Computed values

formula; symmetry; system; functional; calculated band gap [eV]
BiSbSeTe2; C2/m, #12; +3% biaxial strain in the (100) plane; PBE+D3(BJ); 0.00